Simulation summary

## MgZn4O5 [Imm2], iron substituting for zinc (FeZn) (site 1 of 2), 12.5% Fe doping
PBEsol results
remark: doubtful: the moment doesn't fit the electron count, so bands are partly filled on this k-mesh
calculated widest gap near the Fermi level: 0.471 eV
calculated gap between filled and empty levels: 0.000 eV
measured: Zn0.8Mg0.2O (alloy, wurtzite, P63mc): optical gap = 3.75 eV (film, 300 K, nominal composition, Mg fraction 0.1725 by EDX, Tauc plot of absorption)

## BN, C substituting for N in a sheet, 1 in 16
r2SCAN+D3(BJ) results
electron affinity: 4.54 eV

## MnP-type NiSi [Pnma], (010) surface, 10.2 Å film
PBE results
density of states within about 0.2 eV of the Fermi level: 0.364 states/eV per atom

## TaNbCN [Cm]
PBE results
formation energy: -0.73 eV/atom

## PdNiGe(0 0 1) surface [P4/nmm], 6.2-Å-thick slab
PBEsol results
work function: 4.49 eV

## In2PAs(11-20) surface [R3m], 6.4-Å-thick slab
PBE results
ionization energy: 5.06 eV

## BiSbTe3 [P2/m], 2D form, 1-layer-thick film
r2SCAN+D4 results
remark: doubtful: it includes the strain energy of another functional's geometry
cleavage energy: 0.20 J/m2

## chalcopyrite silver gallium sulfide(1 1 0) surface, 4.0-Å-thick slab
LDA results
mean distance to the nearest neighbour: 2.267 Å
distance between the film's outermost nuclei: 3.042 Å
shortest distance between two atoms: 2.224 Å

## ZrCuSiAs(1 0 0) surface [P4/nmm], 5.5-Å-thick slab
PBE results
remark: doubtful: it includes the strain energy of another functional's geometry
surface energy: 1.65 J/m2

## SnGeS2Se2 [C2/m], sheet, 2 layers
r2SCAN+D3(BJ) results
calculated smallest direct gap: 0.606 eV

## GeSi2O6 [C2], neutral vacancy on the germanium sublattice (VGe), 36-atom supercell
PBEsol results
remark: doubtful
largest spin moment on one atom: 0.538 μB

## Cu7Ni5Al4 [P-43m]
r2SCAN results
volume: 11.6 Å³/atom